Computed values

C$_{12}$H$_2$AgBr$_2$N$_4$ (No. 2) by r2SCAN+SOC (remark: The undoped crystal's own electrons and holes change the coefficient by 10 μV/K or more up to 10¹⁸ per cm³ at 300 K, up to 10²⁰ at 600 K and up to 10²⁰ at 900 K, and the second set's often at heavier doping and lower temperature too. Those values hang on the gap, and on giving electrons and holes the same relaxation time. r2SCAN usually makes a gap too narrow. HSE06 gives these bands a gap of 0.55 eV) → n$_i$(300 K) 3.3e+17 cm^-3, n$_i$(600 K) 2.2e+19 cm^-3, n$_i$(900 K) 1e+20 cm^-3
NaBaP (P-62m) by r2SCAN+SOC → n$_i$(600 K) 2e+14 cm^-3, n$_i$(900 K) 2.9e+16 cm^-3
YbZnSn (P63mc) by r2SCAN+SOC (remark: The undoped crystal's own electrons and holes change the coefficient by 10 μV/K or more up to 10²¹ per cm³ at 300 K, up to 10²¹ at 600 K and up to 10²¹ at 900 K, and the second set's often at heavier doping and lower temperature too. Those values, of which some even have their sign reversed, hang on the overlap, and on giving electrons and holes the same relaxation time. r2SCAN can close a real gap) → n$_i$(300 K) 1.3e+21 cm^-3, n$_i$(600 K) 2e+21 cm^-3, n$_i$(900 K) 2.7e+21 cm^-3
CaBi$_2$O$_5$ (No. 63) by r2SCAN+SOC (remark: The undoped crystal's own electrons and holes change the coefficient by 10 μV/K or more up to 10²¹ per cm³ at 300 K, up to 10²¹ at 600 K and up to 10²¹ at 900 K, and the second set's often at heavier doping and lower temperature too. Those values, of which some even have their sign reversed, hang on the overlap, and on giving electrons and holes the same relaxation time. r2SCAN can close a real gap. HSE06 gives these bands no gap) → n$_i$(300 K) 4.3e+21 cm^-3, n$_i$(600 K) 4.3e+21 cm^-3, n$_i$(900 K) 4.3e+21 cm^-3
Bi$_4$GeTe$_6$S (No. 164) by r2SCAN+SOC (remark: The undoped crystal's own electrons and holes change the coefficient by 10 μV/K or more up to 10¹⁹ per cm³ at 300 K, up to 10²⁰ at 600 K and up to 10²⁰ at 900 K, and the second set's often at heavier doping and lower temperature too. Those values, of which some even have their sign reversed, hang on the gap, and on giving electrons and holes the same relaxation time. r2SCAN usually makes a gap too narrow. HSE06 gives these bands a gap of 0.07 eV) → n$_i$(300 K) 2.8e+18 cm^-3, n$_i$(600 K) 1.4e+19 cm^-3, n$_i$(900 K) 3.8e+19 cm^-3
C$_8$H$_7$CuO$_2$S (No. 7) by r2SCAN+SOC → n$_i$(600 K) 3.4e+14 cm^-3, n$_i$(900 K) 4.5e+16 cm^-3
silver indium selenide (No. 160) by r2SCAN+SOC (remark: The undoped crystal's own electrons and holes change the coefficient by 10 μV/K or more up to 10²⁰ per cm³ at 300 K, up to 10²¹ at 600 K and up to 10²¹ at 900 K, and the second set's often at heavier doping and lower temperature too. Those values, of which some even have their sign reversed, hang on the overlap, and on giving electrons and holes the same relaxation time. r2SCAN can close a real gap. HSE06 gives these bands no gap) → n$_i$(300 K) 1.6e+20 cm^-3, n$_i$(600 K) 2.4e+20 cm^-3, n$_i$(900 K) 3.3e+20 cm^-3
AgCuGa2Te2Se2 (C2) by HSE06+SOC → n$_i$(600 K) 3.2e+14 cm^-3, n$_i$(900 K) 2.3e+16 cm^-3
Pb$_2$Te$_3$ (No. 15) by HSE06+SOC → n$_i$(300 K) 4.4e+15 cm^-3, n$_i$(600 K) 1e+18 cm^-3, n$_i$(900 K) 9e+18 cm^-3
Li$_2$CeN$_2$ (No. 164) by r2SCAN+SOC (remark: The undoped crystal's own electrons and holes change the coefficient by 10 μV/K or more up to 10¹⁸ per cm³ at 900 K, and the second set's often at heavier doping and lower temperature too. Those values hang on the gap, and on giving electrons and holes the same relaxation time. r2SCAN usually makes a gap too narrow. HSE06 gives these bands a gap of 2.68 eV) → n$_i$(900 K) 2.4e+17 cm^-3
CoPdP (P4/nmm) by HSE06+SOC → n$_i$(300 K) 7e+20 cm^-3, n$_i$(600 K) 7.7e+20 cm^-3, n$_i$(900 K) 8.8e+20 cm^-3
YAgTe2 (P-421m) by r2SCAN+SOC (remark: The undoped crystal's own electrons and holes change the coefficient by 10 μV/K or more up to 10¹⁸ per cm³ at 900 K, and the second set's often at heavier doping and lower temperature too. Those values hang on the gap, and on giving electrons and holes the same relaxation time. r2SCAN usually makes a gap too narrow. HSE06 gives these bands a gap of 1.38 eV) → n$_i$(600 K) 1.6e+15 cm^-3, n$_i$(900 K) 1.2e+17 cm^-3
Ag$_2$BeGeSe$_4$ (No. 82) by r2SCAN+SOC (remark: The undoped crystal's own electrons and holes change the coefficient by 10 μV/K or more up to 10¹⁸ per cm³ at 900 K, and the second set's often at heavier doping and lower temperature too. Those values hang on the gap, and on giving electrons and holes the same relaxation time. r2SCAN usually makes a gap too narrow. HSE06 gives these bands a gap of 1.63 eV) → n$_i$(600 K) 6.4e+14 cm^-3, n$_i$(900 K) 6.3e+16 cm^-3
BaSmCuS$_3$ (No. 63) by r2SCAN+SOC → n$_i$(900 K) 2.5e+16 cm^-3
indium monofluoride (No. 129) by r2SCAN+SOC (remark: The undoped crystal's own electrons and holes change the coefficient by 10 μV/K or more up to 10²¹ per cm³ at 300 K, up to 10²¹ at 600 K and up to 10²¹ at 900 K, and the second set's often at heavier doping and lower temperature too. Those values, of which some even have their sign reversed, hang on the overlap, and on giving electrons and holes the same relaxation time. r2SCAN can close a real gap. HSE06 gives these bands no gap) → n$_i$(300 K) 6.1e+20 cm^-3, n$_i$(600 K) 6.2e+20 cm^-3, n$_i$(900 K) 6.4e+20 cm^-3
Zr6O11 (Pmm2) by r2SCAN+SOC (remark: The undoped crystal's own electrons and holes change the coefficient by 10 μV/K or more up to 10¹⁸ per cm³ at 600 K and up to 10¹⁹ at 900 K, and the second set's often at heavier doping and lower temperature too. Those values hang on the gap, and on giving electrons and holes the same relaxation time. r2SCAN usually makes a gap too narrow. HSE06 gives these bands a gap of 1.15 eV) → n$_i$(600 K) 3.6e+17 cm^-3, n$_i$(900 K) 5.3e+18 cm^-3
Cu$_3$PSe$_2$S$_2$ (No. 31) by HSE06+SOC → n$_i$(900 K) 1.1e+16 cm^-3
Ag$_3$VSe$_3$S (No. 160) by r2SCAN+SOC (remark: The undoped crystal's own electrons and holes change the coefficient by 10 μV/K or more up to 10¹⁸ per cm³ at 600 K and up to 10¹⁹ at 900 K, and the second set's often at heavier doping and lower temperature too. Those values hang on the gap, and on giving electrons and holes the same relaxation time. r2SCAN usually makes a gap too narrow. HSE06 gives these bands a gap of 1.53 eV) → n$_i$(600 K) 3.4e+17 cm^-3, n$_i$(900 K) 7.5e+18 cm^-3
TiFeCoGa (No. 216) by HSE06+SOC → n$_i$(600 K) 1.2e+16 cm^-3, n$_i$(900 K) 6.8e+17 cm^-3
La$_6$Ge$_3$S$_{14}$ (No. 143) by HSE06+SOC → n$_i$(900 K) 1.5e+15 cm^-3
AgSnSeF (P4/nmm) by HSE06+SOC → n$_i$(900 K) 1.8e+16 cm^-3
CuInTeS (I212121) by r2SCAN+SOC (remark: The undoped crystal's own electrons and holes change the coefficient by 10 μV/K or more up to 10¹⁸ per cm³ at 300 K, up to 10¹⁹ at 600 K and up to 10²⁰ at 900 K, and the second set's often at heavier doping and lower temperature too. Those values, of which some even have their sign reversed, hang on the gap, and on giving electrons and holes the same relaxation time. r2SCAN usually makes a gap too narrow. HSE06 gives these bands a gap of 0.71 eV) → n$_i$(300 K) 9.1e+16 cm^-3, n$_i$(600 K) 1.7e+18 cm^-3, n$_i$(900 K) 6.9e+18 cm^-3
hexagonal Pd$_2$Ge (No. 189) by HSE06+SOC → n$_i$(300 K) 2.6e+21 cm^-3, n$_i$(600 K) 2.6e+21 cm^-3, n$_i$(900 K) 2.7e+21 cm^-3
Ca$_2$MgSbN (No. 123) by HSE06+SOC → n$_i$(300 K) 1.6e+18 cm^-3, n$_i$(600 K) 7e+18 cm^-3, n$_i$(900 K) 1.5e+19 cm^-3
Mg$_2$Rh$_5$GaB$_2$ (No. 127) by r2SCAN+SOC (remark: The undoped crystal's own electrons and holes change the coefficient by 10 μV/K or more up to 10²¹ per cm³ at 300 K, up to 10²¹ at 600 K and up to 10²¹ at 900 K, and the second set's often at heavier doping and lower temperature too. Those values hang on the overlap, and on giving electrons and holes the same relaxation time. r2SCAN can close a real gap) → n$_i$(300 K) 6.4e+21 cm^-3, n$_i$(600 K) 6.5e+21 cm^-3, n$_i$(900 K) 6.5e+21 cm^-3
Sr$_2$Zn$_2$Sb$_2$O (No. 194) by HSE06+SOC → n$_i$(600 K) 3e+15 cm^-3, n$_i$(900 K) 1.2e+17 cm^-3
rhombohedral antimony selenide (No. 166) by HSE06+SOC → n$_i$(300 K) 3.3e+16 cm^-3, n$_i$(600 K) 8.2e+17 cm^-3, n$_i$(900 K) 4.2e+18 cm^-3
Cd$_2$OS (No. 8) by HSE06+SOC → n$_i$(900 K) 3.2e+16 cm^-3
ThAu2Si2 (I4/mmm) by r2SCAN+SOC (remark: The undoped crystal's own electrons and holes change the coefficient by 10 μV/K or more up to 10²¹ per cm³ at 300 K, up to 10²¹ at 600 K and up to 10²¹ at 900 K, and the second set's often at heavier doping and lower temperature too. Those values, of which some even have their sign reversed, hang on the overlap, and on giving electrons and holes the same relaxation time. r2SCAN can close a real gap) → n$_i$(300 K) 2.4e+21 cm^-3, n$_i$(600 K) 2.5e+21 cm^-3, n$_i$(900 K) 2.5e+21 cm^-3
YWB$_4$ (No. 55) by HSE06+SOC → n$_i$(300 K) 8.8e+15 cm^-3, n$_i$(600 K) 2e+18 cm^-3, n$_i$(900 K) 1.7e+19 cm^-3
TlPrTe2 (R-3m) by r2SCAN+SOC (remark: The undoped crystal's own electrons and holes change the coefficient by 10 μV/K or more up to 10¹⁸ per cm³ at 900 K, and the second set's often at heavier doping and lower temperature too. Those values hang on the gap, and on giving electrons and holes the same relaxation time. r2SCAN usually makes a gap too narrow. In the DFT code and without spin-orbit coupling, HSE06 gives these bands a gap of 0.95 eV) → n$_i$(600 K) 6.7e+16 cm^-3, n$_i$(900 K) 1.1e+18 cm^-3
AgAuAl$_2$O$_4$ (No. 187) by HSE06+SOC → n$_i$(900 K) 3.9e+16 cm^-3